First-principles data

HSE predicts that the (11-20) surface of Pb2SnSe3 [P-3m1] (4.3 Å film) has a VBM depth below vacuum of 5.02 eV.
GGA-PBEsol predicts that a substitutional Pb impurity at the Ti site in orthorhombic TiHfN [Cmmm] (1 in 8) has an energy of substitution of 4.63 eV.
GGA-PBE predicts that the (010) surface of monoclinic ordered BiSbSe1.5Te1.5 [Cm] (8.4 Å film) has a surface energy of 0.19 J m-2.
MACE-MPA-0 (machine-learned potential) predicts that tetragonal ordered PbCdSe1.5S0.5 [I4/mmm] has a Debye temperature derived from elastic moduli of 203.1 K.
PET-OMat-S (machine-learned potential) predicts that tetragonal ordered Si0.75Ge0.25 [P-4m2] has an incompressibility of 80 GPa.
vdW-DF-C09 predicts that a neutral Sb monovacancy (next to 3 Al and 1 In) in trigonal Al2In4P3Sb3 [P3m1] (36-atom cell, from the pure elements) (remark: doubtful: it includes the strain energy of another functional's geometry) has a ΔEf of 2.85 eV.
HSE gives the (100) surface of tetragonal TiBrCl [P4/nmm] (6.9 Å film) a calculated E_gap of 2.98 eV.
GGA-PBE predicts that rhombohedral InScO3 [R-3] (remark: doubtful) has a hole effective mass (harmonic mean over directions) of 1.868 m_e.